Crystal & Space group & Case & Functional & Remark & Electronic DOS in a window of about ±0.4 eV centered on the Fermi energy [states/eV per atom] \\
\hline
SrNiCuAu & Pm & 1 + 1 superlattice & DFT-PBEsol & doubtful: the average over energy may be far from the value at the Fermi level itself, and can even change the other way & 0.546 \\